First-principles data

Task: estimate the LAK on r²SCAN geometries result for an In atom (neighbours O at 2.08, 2.12, 2.16, 2.17, 2.27 and 2.58 Å; nearest metal Ga at 2.99 Å; 4.58 Å from the defect) at an O vacancy holding one H (charge 0; as H on metal; the missing O was bonded to 1 In, 1 Ga and 1 Zn; nearest metals Zn at 1.8 Å, In at 2.4 Å, Ga at 2.8 Å, In at 3.2 Å and Zn at 3.4 Å) in a-InGaZnO4 at a low density of 5.53 g/cm³ (remark: not checked against measurements; a learned potential made the glass; it may ionize in a larger cell; the isotropic part lacks core polarization; this form is never the stable one in HSE06).
Answer: isotropic ¹¹⁵In hyperfine coupling 63.2 MHz, principal ¹¹⁵In hyperfine value (smallest in size) 62.2 MHz, principal ¹¹⁵In hyperfine value (middle in size) 62.5 MHz and principal ¹¹⁵In hyperfine value (largest in size) 64.9 MHz